compound & symmetry & case & theory & remark & result \\
\hline
tetragonal niobium monoarsenide (NbAs) & I4₁md & freestanding 0.69-nm-thick (100)-oriented thin film, 4 atomic layers thick, top surface covered by an ordered nitrogen overlayer at 2.4 atoms nm⁻², T = 300 K, current ∥ [010] & r²SCAN & not checked against measurements; magnetic here, unlike the bulk, perhaps spuriously; functionals differ widely on its moments & ballistic conductance per width 1.88 G₀/nm; ballistic conductance per cross-sectional area 0.210 ×10¹⁵ S/m²; ratio to the bulk's ballistic conductance per area 4.16; ratio to the bulk's conductivity (at the same constant relaxation time) 1.46; share of the ballistic conductance in the majority spin channel 28 % \\
bixbyite diindium trioxide & Ia3̄ & indium-site beryllium (Be_{In}), beryllium relaxed away from the ideal C2 indium position, +3 charged defects at 1×10²⁰ per cm³, scattering by free carriers omitted & r2SCAN + T-matrix and Boltzmann transport & this method missed its lab check on dopants that give free carriers; the defect's scattering is probably a little low & mean phonon-defect scattering rate (0.5 THz) 0.16 ns⁻¹; mean phonon-defect scattering rate (1 THz) 2.4 ns⁻¹; mean phonon-defect scattering rate (1.5 THz) 12 ns⁻¹; mean phonon-defect scattering rate (2 THz) 45 ns⁻¹; mean phonon-defect scattering rate (3 THz) 130 ns⁻¹; mean phonon-defect scattering rate (4 THz) 130 ns⁻¹ \\
NiSi & Pnma & (100) surface, MnP-type structure, axes b < a < c, 15.3 Å slab, relaxed in the 1×1 cell, cut between atomic planes 0.73 Å apart, with Si outermost on both sides, for the Si atom 2.43 Å below the outermost atom & r²SCAN & may depend on the slab's thickness & outward displacement from the bulk site 0.03 Å; lateral displacement from the bulk site 0.02 Å; Bader charge 0.53 e; shortest Si-Ni distance 2.254 Å \\
HfO2 & Pca21 & La on Hf's site next to N on O's site, charge +1, at a 3-fold site of O, C1 symmetry & PBEsol at r2SCAN's lattice & - & bond length N-O (at the defect) 1.388 Å \\
a-InGaZnO (In:Ga:Zn = 1:3:6) & - & O atom (bonded to 3 Ga at 1.88 to 1.92 Å), quenched structure 8, no defects & r²SCAN & such values missed their lab check; a learned potential made the glass & quadrupole coupling C_Q of ¹⁷O 4.50 MHz; field-gradient asymmetry η 0.53 \\
Al(N(CH3)2)(Me-amd) adsorbed on Al/Cu-terminated η2-CuAl(001) (axes b < c < a) & - & Me-amd: N,N'-dimethylacetamidinate & rev-vdW-DF2 & this method missed its lab check & formation energy (against Al(s), CH4(g), NH3(g) and H2(g)) 3.00 eV \\
amorphous InGaZnO₄ with a surface OH density of 6.9 nm⁻² & - & band of the antisymmetric deformation of CH3 bonded to Al (2 modes per cell) at the reacting site after the step O-H* + O-AlMe2* → (O)2AlMe* + CH4 (earlier: AlMe3 monomer binds at O-H and loses Me as CH4), 1.2 nm² surface cell & r2SCAN+rVV10 & not checked against measurements; one small patch, and a learned potential made the glass; noisy force constants; the product may have lower forms & infrared intensity (per cell, field normal to the surface) 2.1 km/mol \\
a-InGaZnO (In:Ga:Zn = 2:1:1) & - & In atom (with a share of the trapped electrons; neighbours O at 2.11, 2.18, 2.24, 2.33 and 2.38 Å; nearest metal Ga at 2.65 Å; 1.95 Å from the defect) at an O vacancy with one H 2.9 Å away (charge -1; as H on metal; the missing O was bonded to 2 In, 1 Ga and 1 Zn; the metals nearest to the vacant site are Ga at 1.6 Å, In at 1.9 Å, Zn at 2.3 Å, In at 2.3 Å and Zn at 3.0 Å) & r²SCAN & such values missed their lab check, which had only other elements; a learned potential made the glass; it may ionize in a larger cell; metals trap two of the electrons, and in HSE06 such forms are almost never as stable as charge +1 & quadrupole coupling C_Q of ¹¹⁵In -166 MHz; field-gradient asymmetry η 0.52 \\
tetragonal iridium(IV) oxide (IrO₂) & P4₂/mnm & osmium diffusion by exchange with a vacancy, occupying the Ir lattice site, associated with a missing Ir atom & optB86b-vdW on r2SCAN geometries & not checked against measurements; activation energies built on it missed their lab check & migration barrier (in all three dimensions) 4.93 eV; top of the highest hop in which the guest moves (above the lowest guest-vacancy pair) 4.93 eV \\
a-SnO₂ & - & one Ne atom, lowest-energy site in one cell, centered 1.88 Å from the nearest atom of the pristine glass, shortest contact Ne–O 2.38 Å & rev-vdW-DF2 on r2SCAN+rVV10 geometries & not checked against measurements; a learned potential made the glass & solution energy (from the free gas, negative if bound) 0.87 eV \\
amorphous Ga-Zn-O with Ga:Zn = 1:5 & - & Zn atom (bonded to 4 O; 3.82 Å from the defect) at an O vacancy holding one H (charge +1; as H on metal; the missing O was bonded to 1 Ga and 2 Zn; nearest metals Ga at 1.7 Å, Zn at 1.9 Å, Zn at 2.1 Å, Ga at 3.2 Å and Zn at 3.2 Å) & r²SCAN & not checked against measurements; a learned potential made the glass; without the cell's charged background, about 0.2 eV higher per unit of positive charge; with the core hole its sign may differ & initial-state Zn 1s binding-energy shift (relative to its element's mean in the defect-free film) -0.27 eV; initial-state Zn 1s binding-energy shift (relative to the same atom without the defect) 0.06 eV \\
inward diffusion of O at the Ru/Si-terminated CsCl-type RuSi(110) surface & - & the most weakly bound atom of an adsorbed layer of 9.6 O atoms/nm² (7 per cell), with the others left on the surface, from its most stable site on the surface to that up to 2.15 Å deep & rev-vdW-DF2 & not checked against measurements; the layer reconstructs the surface, and other reconstructions may be lower; metastable, as a structure with another adatom moved lies lower; a whole plane shifted sideways, so it may depend on the slab's size; the saddle leads to a state with another adatom moved; not the effective barrier, as the route passes a lower minimum that would trap the atom & energy of the saddle point relative to the starting site (without zero-point energy) 1.29 eV \\
baddeleyite (zirconium(IV) oxide) & - & germanium–chlorine defect pair (Ge_{Zr}–Cl_{O}), charge 0, spin 1/2, on the O site with 3 Zr at a mean 2.09 Å, about C1 symmetry, nucleus: Zr with 6 O at 2.05 to 2.24 Å and 1 Cl at 2.44 Å, 4.57 Å from the atom with the most spin & PBEsol on HSE06 geometries & this charge is never the stable one; the isotropic part lacks core polarization & axial ⁹¹Zr hyperfine coupling b (A∥ = a + 2b) -2.19 MHz \\
cubic aluminium (Al) & Fm3̄m & cobalt atoms randomly occupying aluminum lattice sites, 12.0 for every 100 sites of the host lattice, starting from ferromagnetic order & r2SCAN on PBEsol geometries & this functional tends to overestimate metals' moments & mean size of an atom's magnetic moment 0.03 μB; largest size of an atom's magnetic moment 0.78 μB \\
TS for inward diffusion of C at Ti(0001) & - & C coverage 1.9 atoms/nm², between the most stable surface site and the most stable subsurface site up to 2.15 Å deep & rev-vdW-DF2 & magnetic, but relaxed without spin & vibrational frequency of C in the fixed host (lower of two modes across the path) 486 cm⁻¹; vibrational frequency of C in the fixed host (higher of two modes across the path) 610 cm⁻¹ \\
hafnium zirconate (HfZrO₄) & Pc & hafnium-site gold (Au_{Hf}), polar orthorhombic phase, Hf and Zr in alternate (001) planes, charge 0, spin 1/2, about C1 symmetry, nucleus: Zr with 7 O at 2.02 to 2.26 Å, 2.13 Å from the atom with the most spin & DD-PBE0 on HSE06 geometries & hardly checked against measurements for such a metal; the isotropic part lacks core polarization & axial ⁹¹Zr hyperfine coupling b (A∥ = a + 2b) 0.22 MHz \\
amorphous Ga-Zn-O with Ga:Zn = 2:1 & - & Ga atom (bonded to 4 O at 1.84 to 1.92 Å), quenched structure 5, no defects & r²SCAN & such values missed their lab check; a learned potential made the glass & quadrupole coupling C_Q of ⁷¹Ga -12.9 MHz; field-gradient asymmetry η 0.82 \\
diamond cubic Si & Fd-3m & C on Si's site next to interstitial Co, net spin 2 μB at charge +1 and 1 μB at charge 0 & HSE & the pair isn't bound at some charges; such barriers missed their lab check, and real ones can be far lower & classical capture barrier from the configuration-coordinate curves (electron capture at charge +1) 0.04 eV; Marcus capture barrier (electron capture at charge +1) 0.05 eV; Marcus capture barrier (hole capture at charge 0) 0.03 eV \\
Ta & Im-3m & Ni on Ta's site at the 1/2⟨111⟩ 71° mixed dislocation, Burgers vector 1/2⟨111⟩, line along ⟨111⟩, glide plane (110), one defect per 8.5 Å of line & GGA-PBEsol & - & distance from Ni to its nearest atom (in the bulk) 2.79 Å; Löwdin charge of Ni (in the bulk) 0.50 e \\
o-phase Hf₀.₅Zr₀.₅O₂(100) on an amorphous SiO₂ layer & - & O atom (bonded to 2 Si at 1.65 to 1.68 Å and 1 La at 2.48 Å; bonded to the added La; 0.6 Å into the amorphous SiO2 from the interface) at an O vacancy with 2 La in place of Hf and Zr beside it (charge 0; 0.8 Å into the orthorhombic Hf0.5Zr0.5O2 from the interface) in a stack & HSE & one small model of the interface; the alloy is an ordered stand-in; includes a wider rearrangement of the stack; atoms move off their sites & intrinsic-atomic-orbital (IAO) charge of O (ground state) -0.88 e \\
Cu₂O(111) (bare) & - & band of the Hf-Cl stretch of Cl bonded to Hf (mixed with the Cu-O stretch of O bonded to three Cu and Hf; one mode per cell) at the reacting site after the step HfCl4 → HfCl3* + Cl*, 1.2 nm² surface cell & GGA-PBEsol & another termination may be more stable; the product may have lower forms & mean length of the stretching bonds 2.346 Å \\
RhH(PF3)4 adsorbed on Rh(111) precovered with 7.6 H per nm² & - & 1.57 nm² cell & RPBE//rev-vdW-DF2 & the same calculation in rev-vdW-DF2 missed its lab check on clean surfaces; it binds differently on the clean surface & change in adsorption energy from the clean surface (positive if weaker) -0.25 eV \\
hexagonal carborundum (SiC) & P6₃mc & B dopant on the Si sublattice at the C core of the 90° Shockley partial on the basal plane, 4H polytype, Burgers vector 1/3⟨1-100⟩, line along ⟨11-20⟩, glide plane (0001), core structure: glide set, with the single-period reconstruction, one defect per 12.3 Å of line & r²SCAN & not checked against measurements & transition level above the bulk valence band (0/-1, at the core) 0.94 eV; transition level above the bulk valence band (0/-1, in the bulk) 0.12 eV \\
P6₃mc phase of ZnO with 1.39% of its zinc atoms replaced by scandium (5.9×10²⁰ cm⁻³) & - & periodic dopants in charge state q = 0, undoped lattice parameters from r2SCAN, w/o SOC & LAK on r2SCAN geometries & not checked against measurements & Fermi level above the conduction band edge 0.821 eV \\
gas-phase dissociative electron attachment e⁻ + AsMe2(OtBu) → AsMe(OtBu) + CH3⁻ & - & - & r2SCAN-D4//ωB97X-D3(BJ) & not checked against measurements & thermochemical threshold energy at 0 K 2.58 eV \\
α-cristobalite SiO2(101) with 4.9 single silanols per nm² & - & band of the symmetric C-H stretch of CH3 bonded to N (2 modes per cell) at the reacting site after the step O-HfCl3* + Me2NNH2 → O-HfCl2(NHNMe2)* + HCl (earlier: HfCl4 binds at O-H and loses Cl as HCl), 1.6 nm² cell & rev-vdW-DF2 & the product may have lower forms & mean length of the stretching bonds 1.105 Å \\
dissociation of gaseous HfF₄(C₂H₄) into HfF₄ and C₂H₄ & - & - & CCSD(T)//ωB97X-D3(BJ) & not checked against measurements & bond dissociation energy at 0 K 0.32 eV \\
CrO₂Cl₂(g) + (CH₃)₂NNH₂(g) → CrO₂(CH₃N(CH₃)NH)Cl(g) + HCl(g) & - & - & transition-state theory with Eckart tunneling on PW6B95-D3(BJ)//ωB97X-D3(BJ) & the same calculation in ωB97M-V missed its lab check on rates; part of the path wasn't followed, so the barrier may be higher & log10 of the rate constant in cm³ molecule⁻¹ s⁻¹ (100 °C, high-pressure limit) -19.2; log10 of the rate constant in cm³ molecule⁻¹ s⁻¹ (200 °C, high-pressure limit) -18.5; log10 of the rate constant in cm³ molecule⁻¹ s⁻¹ (300 °C, high-pressure limit) -18.0; log10 of the rate constant in cm³ molecule⁻¹ s⁻¹ (400 °C, high-pressure limit) -17.6 \\
reaction AlCl3* → AlCl2* + Cl* on Al-terminated γ-TiAl(110) precovered with 7.3 Br per nm² & - & supercell area of 1.37 nm² & rev-vdW-DF2 & the layer has a lower arrangement that the search missed; the saddle has no imaginary mode on a rigid slab; the surface itself rearranges; the layer rearranges into a lower form than its reference; may include a further rebuilding of the surface & Al-Cl distance in the transition state (breaking bond) 3.01 Å; net Bader charge on the adsorbate in the transition state -0.12 e; zero-point correction to the forward barrier -0.01 eV \\
O-vacancy defect near the interface of an amorphous ZrO₂ film on amorphous Al₂O₃ & - & 3.2 Å from interface 1 in a-ZrO₂, coordinated by 3 Zr & r²SCAN & one site in one model; a lower structure may be missing; the same calculation in HSE06 missed its lab check & effective correlation energy U (charge +1) 0.00 eV \\
first transition state in the aqueous oxidation of the Si-H bond of SiH(OH)2-H by HO2⁻ & - & 3 further explicit waters, etchant at 1 mol/L, multistep oxidation; at this point: Si-O forms & B3LYP-D4/C-PCM & - & Si-H distance (bond to the leaving group) 1.485 Å; magnitude of the imaginary frequency 122 cm-1; Si-O distance (forming bond) 2.292 Å; angle between the forming bond and the bond to the leaving group 75 degrees \\
bulk solid CoF₂ & P42/mnm & etch reaction CoF2(s) + 2 HCl(g) → CoCl2(g) + 2 HF(g) & RPBE//r2SCAN+rVV10 & only r2SCAN+rVV10 has a lab check's verdict & overall reaction energy per atom removed 0.53 eV \\